DFT results

With PBEsol ΔSCF on r²SCAN+rVV10 geometries, we obtain for a surface Ir atom (bonded to 9 Ir, and to Cl of the adsorbate; 1.2 Å below the adsorbate-free surface's top heavy atom; one of 3 alike) beside reacted SiMe2Cl2 (split into C2H6ClSi (on Ir and O) and Cl (on Ir)) on (2×2)-O_fcc/Ir(111) at θ_O = 0.25 (surface coverage 0.98 nm⁻²) (remark: its lab check passed, but had no case like this; other products may be lower) an Ir 4f7/2 core-level binding energy (CLBE, Fermi-level reference, aligned to one measured peak) of 60.45 eV and an Ir 4f7/2 BE shift from the substrate signal of -0.36 eV.